Simulation summary

Pt2CuAl2 (P4/mbm), Au substituting for Pt, 1 in 12
functional: r2SCAN
substitution energy: 1.55 eV

Sr2Au3AgAl4 (C222), gallium dopant on an aluminum site (site 3 of 3), 1 in 12
functional: HSE06
substitution energy: -0.05 eV